We ran DD-RSH-CAM on MgBeSi2N4 [Pmn21] and found that its calculated excess of the least direct gap over the band gap by DD-RSH-CAM is 0.02 eV.

When BeAl2GeN4 [I-42m] is calculated with DD-RSH-CAM with spin-orbit coupling, the calculated excess of the least direct gap over the band gap by DD-RSH-CAM is 0.00 eV.

We ran DD-RSH-CAM with spin-orbit coupling on Li3Mg2ZnAs3 [I-4m2] and found that its calculated excess of the least direct gap over the band gap by DD-RSH-CAM is 0.00 eV.

We ran DD-RSH-CAM with spin-orbit coupling on Bi2O3 [C2/c] and found that its calculated excess of the least direct gap over the band gap by DD-RSH-CAM is 0.26 eV.

We ran DD-RSH-CAM with spin-orbit coupling on ScWN3 [R3c] and found that its calculated excess of the least direct gap over the band gap by DD-RSH-CAM is 0.03 eV.

We ran DD-RSH-CAM on MgAl2SiN4 [Pmn21] and found that its calculated excess of the least direct gap over the band gap by DD-RSH-CAM is 0.14 eV.

When LiPbZrVO6 [R3] is calculated with DD-RSH-CAM with spin-orbit coupling, the calculated excess of the least direct gap over the band gap by DD-RSH-CAM is 0.28 eV.

We ran DD-RSH-CAM with spin-orbit coupling on tetragonal silver monoiodide [P4/nmm] and found that its calculated excess of the least direct gap over the band gap by DD-RSH-CAM is 0.00 eV.

When OsSiTe [P21/c] is calculated with DD-RSH-CAM with spin-orbit coupling, the calculated excess of the least direct gap over the band gap by DD-RSH-CAM is 0.34 eV.

When Cd2GeTe2Se [R3m] is calculated with DD-RSH-CAM with spin-orbit coupling, the calculated excess of the least direct gap over the band gap by DD-RSH-CAM is 0.38 eV.

We ran DD-RSH-CAM with spin-orbit coupling on NaBi3S5 [P-1] and found that its calculated excess of the least direct gap over the band gap by DD-RSH-CAM is 0.06 eV.

When CaNiO3 [Cmcm] is calculated with DD-RSH-CAM, the calculated excess of the least direct gap over the band gap by DD-RSH-CAM is 0.09 eV.

We ran DD-RSH-CAM on CaMgAlSiP [P3m1] and found that its calculated excess of the least direct gap over the band gap by DD-RSH-CAM is 1.13 eV.

We ran DD-RSH-CAM with spin-orbit coupling on CuCd2AlTe4 [I-4] and found that its calculated excess of the least direct gap over the band gap by DD-RSH-CAM is 0.00 eV.

We ran DD-RSH-CAM with spin-orbit coupling on Ba2MoO5 [I4cm] and found that its calculated excess of the least direct gap over the band gap by DD-RSH-CAM is 0.03 eV.

When ordered MgTe0.5Se0.5 [P63/mmc] is calculated with DD-RSH-CAM with spin-orbit coupling, the calculated excess of the least direct gap over the band gap by DD-RSH-CAM is 0.72 eV.

When LiSbO2 [P21/c] is calculated with DD-RSH-CAM with spin-orbit coupling, the calculated excess of the least direct gap over the band gap by DD-RSH-CAM is 0.18 eV.

We ran DD-RSH-CAM with spin-orbit coupling on NaCuMgSiS4 [Pc] and found that its calculated excess of the least direct gap over the band gap by DD-RSH-CAM is 0.18 eV.

When HgAsP3 [P3m1] is calculated with DD-RSH-CAM with spin-orbit coupling, the calculated excess of the least direct gap over the band gap by DD-RSH-CAM is 0.38 eV.

We ran DD-RSH-CAM with spin-orbit coupling on CsNa2Be6(BO3)5 [C2] and found that its calculated excess of the least direct gap over the band gap by DD-RSH-CAM is 0.00 eV.

When copper aluminium ditelluride [I-42d] is calculated with DD-RSH-CAM with spin-orbit coupling, the calculated excess of the least direct gap over the band gap by DD-RSH-CAM is 0.05 eV.

We ran DD-RSH-CAM with spin-orbit coupling on Cs2GeICl3 [Pnma] and found that its calculated excess of the least direct gap over the band gap by DD-RSH-CAM is 0.00 eV.

When 2H-SiC [P63mc] is calculated with DD-RSH-CAM, the calculated excess of the least direct gap over the band gap by DD-RSH-CAM is 1.86 eV.

We ran DD-RSH-CAM with spin-orbit coupling on antimonic sulfide [P21] and found that its calculated excess of the least direct gap over the band gap by DD-RSH-CAM is 0.44 eV.